First-principles data

| formula | system | method | remark | minimum adsorbate–surface I–Ni distance [angstrom] | minimum adsorbate–surface I–Al distance [angstrom] | largest Al-I bond length inside the adsorbate [angstrom] |
|---|---|---|---|---|---|---|
| AlI3* on Al/Ni-terminated NiAl(110) precovered with 7.5 Cl*/nm² | slab cell with a surface area of 0.94 nm² | rev-vdW-DF2 | it may split as it lands | 2.75 | 3.25 | 2.67 |